Computed values

compound  space group  case  functional  remark  result
bixbyite diindium trioxide  Ia-3  substitutional Ru on the In site, charge +2, spin 3/2, on the In site with 6 O at a mean 2.18 Å, about S6 symmetry  r²SCAN on HSE06 geometries  -  spin population summed over all In atoms 0.07 electrons; spin population summed over all O atoms 0.86 electrons; spin population summed over all Ru atoms 2.07 electrons
corundum (aluminum(III) oxide)  -  interstitial C, net spin 1 μB at charge +1 and 0 μB at charge 0, in a metastable form at charge 0  HISS  one charge is never the lowest (negative U); one vibration describes it poorly; the carrier changes its orbital on the way; such barriers missed their lab check, and real ones can be far lower  Eb (Marcus), electron capture, q = +1 0.25 eV; nonradiative hole capture barrier in the Marcus approximation, charge state 0 before capture 0.41 eV
Ni single atom on free-standing 1L h-BN with a four-atom vacancy cluster (one N plus three neighbours) whose 6 rim atoms are substituted by O  -  -  RPBE on r²SCAN+rVV10 geometries  not checked against measurements  through-sheet diffusion barrier from where the atom lands 0.62 eV
Cp adsorbed on Al/Ni-terminated NiAl(110)  -  -  RPBE//rev-vdW-DF2  the same calculation in rev-vdW-DF2 missed its lab check  ΔEf [CH4(g)/H2(g) reference] 7.09 eV
oxidation of the Si-Si bond in the silicon cluster model Si(SiH3)2(OH)-SiH3 by H2O2 in aqueous solution  -  6 further explicit waters, etchant at 1 mol/L, multistep oxidation  PBE0-D3(BJ)/SMD//B3LYP-D4  this method missed its lab check; the change with temperature is unreliable  decadic logarithm of the Eyring–Polanyi rate per bond in s⁻¹ at 80 °C with etchant at 1 mol dm⁻³ -1.0
hydroxylated hexagonal La2O3(0001) with 10.0 × 10¹⁴ OH per cm²  -  band of the O-H stretch of OH bonded to two La (mixed with the O-H stretch of OH bonded to three La; one mode per cell), 1.2 nm² cell  DFT (PBEsol)  such values missed their lab check in r2SCAN+rVV10; one of several forms of this termination  harmonic wavenumber 3680 cm-1
a-In–Ga–Zn–O with cation ratio In:Ga:Zn = 5:1:3  -  In atom (bonded to 5 O; 3.27 Å from the defect) at interstitial H (charge -1; as H on metal; nearest metals Zn at 1.7 Å, In at 1.7 Å, Zn at 2.5 Å, In at 3.1 Å and In at 3.3 Å)  HSE06 on r²SCAN geometries  such values missed their lab check, which had only other elements; a learned potential made the glass; usually not the lowest form at this charge  ¹¹⁵In quadrupolar coupling constant C_Q 155 MHz
Si_3≡C• defect near the interface of SiO2 on the polar faces of 4H-SiC  -  0.8 Å into the 4H-SiC from interface 2, the C face, (000-1), of 4H-SiC against SiO2, total charge 0, reaction: C-H + H′2 → C-H′ + HH′  r²SCAN+rVV10  one path at one site in one model; the same calculation in HSE06 missed its lab check  Ea (forward) 3.35 eV; energy of the transition state relative to the final state 3.30 eV; reaction energy, ΔE 0.05 eV
ScF3(100), fivefold site  -  reaction Sc* + 3 F* + 3 Si(CH3)3(OCH3)(g) → Sc vacancy + Sc(OCH3)3(g) + 3 SiF(CH3)3(g) at a top Sc atom (originally bonded to 5 F), 1.62 nm² cell  RPBE//r²SCAN+rVV10  r2SCAN+rVV10 missed its lab check on which materials etch; the vacancy's form may be peculiar to r2SCAN+rVV10  total reaction energy per atom removed 4.51 eV
near-interfacial (V_O + Cl) defect in the a-Al2O3/bixbyite In2O3(001) heterostructure  -  1.2 Å into the amorphous Al2O3 from interface 1  HISS  one site in one model; a lower structure may be missing; not checked against measurements  ΔE_rxn of passivation at EF = (Ec + Ev)/2 of bixbyite In2O3 (reference: Cl2 molecules, negative = exothermic) -0.42 eV; passivation reaction energy (negative if exothermic) from HCl, releasing 1/2 H2 (Fermi level at mid-gap of bixbyite In2O3) 0.60 eV
the gas-phase reaction Ge(NMe2)4 + NH3 → Ge(NH2)(NMe2)3 + HNMe2  -  -  r²SCAN-D4//PBE0-D3(BJ)  not checked against measurements; the barrier from the reactants' complex may be much higher  one-step barrier height in enthalpy at 298 K with respect to the free reactants 105.7 kJ mol⁻¹
a-In–Ga–Zn–O with cation ratio In:Ga:Zn = 2:1:1  -  Zn atom (neighbours O at 1.92, 1.94 and 2.22 Å; H at 1.62 Å; nearest metal Ga at 3.29 Å; 1.62 Å from the defect) at interstitial H (charge -1; as H on metal; nearest metals Zn at 1.6 Å, Ga at 1.8 Å, In at 3.0 Å, In at 3.2 Å and Zn at 3.3 Å)  HSE06 ΔSCF on r²SCAN geometries  not checked against measurements; a learned potential made the glass; usually not the lowest form at this charge; without the cell's charged background, about 0.2 eV higher per unit of positive charge  core-electron binding energy shift ΔCEBE of Zn 2p from the Zn mean in the defect-free film -0.08 eV
180° domain wall on the (10-10) plane in wurtzite MgS  -  the zigzag inversion boundary IDB*, at +3% biaxial strain across the polar axis  HSE06 on r²SCAN+rVV10 geometries  not checked against measurements  domain wall energy 58.1 mJ/m²; areal energy barrier for rigid domain-wall motion by one step 120.3 mJ/m²
GaN (wurtzite), Mg content 16.7% and Ta content 8.33% of cation sites  -  stress-free, one quasi-random Ga36Mg8Ta4N48 cell, single domain  r2SCAN meta-GGA  not checked against measurements  e33 0.99 C/m²; e31 -0.37 C/m²; e15 -0.24 C/m²; e31,f -0.69 C/m²
gaseous PS  -  name: phosphorus monosulfide  B2GP-PLYP-D3(BJ)//ωB97X-D3(BJ)  not checked against measurements  vertical ionization energy 7.91 eV; AIE 7.89 eV; EA_vert 1.31 eV; AEA 1.51 eV; anion vertical detachment energy 1.67 eV
gas-phase dissociative electron attachment e⁻ + HfCp2Cl → HfCp2⁻ + Cl  -  -  B2GP-PLYP-D3(BJ)//ωB97X-D3(BJ)  not checked against measurements  thermodynamic energy threshold E_thr at 0 K 5.31 eV
hexagonal 2H-WS2 (P63/mmc) with W sites 2% occupied by V (3.7×10²⁰ dopants/cm³)  -  bulk layered crystal, periodic array of neutral dopants, at the undoped r2SCAN+rVV10 lattice, no spin-orbit coupling  LAK on r²SCAN+rVV10 geometries  the same calculation in HSE06 missed its lab check  optical mass m_opt of the pristine host in the rigid-band approximation (RBA) at equivalent hole doping 0.692 m0; unscreened plasma energy of the undoped host in the rigid-band approximation at the same hole concentration 0.856 eV
β-Si3N4 (0001) with surface densities of 6.0 nm⁻² for NH2 and 6.0 nm⁻² for NH  -  C atom (in C2H6ClSi; bonded to 3 H and Si; one of 2 alike) of the adsorbed product of the step N-H* + SiMe3Cl → N-SiMe2Cl* + CH4, coverage 0.67 per nm²  PBEsol ΔSCF on r²SCAN+rVV10 geometries  not checked against measurements; the product may have lower forms  C 1s binding energy shift relative to C bonded to 3 H and one Si in gas-phase SiMe3Cl -1.67 eV
reaction HCOOH* → HCO* + OH* on Mo(110) precovered with 1.7 PhEt per nm²  -  1.75 nm² cell, PhEt: ethylbenzene  RPBE//rev-vdW-DF2  the search may have missed a lower arrangement of the layer; any barrier to entering the layer is left out  transition-state level on the energy profile, with the gas-phase reactant as zero -0.10 eV
amorphous SiO2 with 4.1 OH per nm²  -  tricarbonyl(cycloheptatriene)molybdenum adsorbed on a full inhibitor layer of trimethoxy(propyl)silane (bound by Si(nPr)(OMe)3 + H* → SiC5H13O2* + CH4O; 2.8 per nm²), less one molecule per cell,, 1.45 nm² cell, gas at 10 Pa  transition-state theory on optB88-vdW//r²SCAN+rVV10  not checked against measurements; one patch of a glass that a learned potential made; the slab has a lower form; with estimated vibrations  common logarithm of the fraction of sites occupied by the intact molecule at equilibrium at 250 °C, disregarding reactions -3.0
cubic yttrium sesquioxide  -  substitutional Zr on the Y site, in its lowest form at each charge  DD-r²SCAN  its two charges lie on unlike sites or axes; not checked against measurements  (−/0) acceptor level above the valence band 6.23 eV; pressure derivative of the (0/-1) level position above the valence-band maximum 28 meV/GPa; shift per unit pressure of the (0/-1) trap depth measured from the conduction band edge, EC − ET 1 meV/GPa
ZrO2:(Ca,Ta) in the polar Pca2₁ phase, on 3.12% and 6.25% of cation sites respectively  -  stress-free, one quasi-random Zr29Ta2CaO64 cell  r²SCAN+rVV10  -  cell volume normalized per cation site 33.85 Å³; mean polar shift of the anions from ideal fluorite positions 0.288 angstrom
gas-phase reaction e + BBr3(CO) → CO⁺ + BBr3 + 2e  -  -  B2GP-PLYP-D3(BJ)//ωB97X-D3(BJ)  not checked against measurements  thermodynamic energy threshold E_thr at 0 K 14.08 eV
amorphous InGaZnO4 of low density (5.53 g/cm³)  -  O atom (bonded to 3 In and 1 Zn at 2.01 to 2.32 Å), defect-free, quenched sample 5  r²SCAN with semicore states  such values missed their lab check; a learned potential made the glass  C_Q (e²qQ/h) of ¹⁷O -2.37 MHz
B1-MgO/B1-BeO (001) superlattice  -  1 and 1 cation planes in turn, stress-free  HSE06 on r²SCAN+rVV10 geometries  not checked against measurements; the rock-salt cell is probably only metastable  formation energy from 0.5 MgO (rock salt) + 0.5 BeO (wurtzite) 459.2 meV per formula unit
an O vacancy with added S near the interface of amorphous SiO2 on amorphous InGaZnO4  -  1.3 Å into the amorphous InGaZnO4 from interface 1  HSE06 hybrid DFT  one site in one model  net spin moment of the cell at charge +1 1 Bohr magnetons; minimum bond length at the S atom (S–In bond), charge state +1 2.525 angstrom; intrinsic atomic orbital (IAO) partial charge of S in charge state +1 -0.21 e; peak single-atom spin from Hirshfeld population analysis, on S, in the +1 charge state 0.64 Bohr magnetons
nonpolar o-phase (Pbcn) ZrO2 (011) film with 5 layers of metal ions and vacuum on both sides  -  indexed on a 5.0 × 5.6 × 5.2 Å cell, bare  PBEsol on r²SCAN+rVV10 geometries  not checked against measurements  total energy of the corresponding bulk phase relative to the bulk m-phase (P21/c) 159.5 meV per cation
the aqueous cleavage of the Si-O bond of Si(OH)3-OB(OH)2 (a cluster model of borosilicate glass) by water  -  3 further explicit waters, in pure water, associative path  LC-ωPBE-D3(BJ)/SMD//B3LYP-D4  this method missed its lab check; the change with temperature is unreliable  log₁₀(k_TST/s⁻¹) per bond (pure H₂O, 80 °C) -0.1; log₁₀(k_TST/s⁻¹) per bond (pure H₂O, 160 °C) 0.4
α-GeTe  R3m  Bi on Ge's site, with the pure elements as reservoirs  rev-vdW-DF2 with HSE06 band edges  not checked against measurements  formation energy with the Fermi level at midgap 0.43 eV; ground-state defect charge for EF − EV = Eg/2 1 e
a-In–Ga–Zn–O with cation ratio In:Ga:Zn = 1:2:1  -  13 O atoms (those within 4 Å of the defect) at an O vacancy holding one H (charge +1; as H on metal; the missing O was bonded to 1 Ga and 3 Zn; nearest metals Zn at 1.7 Å, Zn at 1.9 Å, Zn at 2.1 Å, Ga at 2.7 Å and In at 3.5 Å)  r2SCAN meta-GGA  not checked against measurements; a learned potential made the glass; without the cell's charged background, about 0.2 eV higher per unit of positive charge  site-averaged initial-state O 1s CLBE shift relative to the same sites without the defect 0.20 eV
an adlayer of atomic C on Al-terminated Al3Ti(110)  -  1.4 nm² cell  r²SCAN+rVV10//rev-vdW-DF2  not checked against measurements; the surface itself rearranges; may be far too high, as forms that rebuild the surface were set aside  mean formation energy per adsorbate at 11.4 per nm², against CH4(g) and H2(g) 1.88 eV
native-oxide model for ruthenium consisting of a disordered RuO2 layer on Ru(0001) with 3.8 OH per square nanometre  -  reaction Ru(tmm)(CO)3 → Ru(CO)3* + tmm* (Ru(tmm)(CO)3 = tricarbonyl(trimethylenemethane)ruthenium), 1.57 nm² cell  r²SCAN+rVV10  this method missed its lab check on barriers; includes a change of the surface's moments; one patch of a glass that a learned potential made; the adsorbed molecule has a nearly broken bond  activation barrier from the adsorbed state 1.99 eV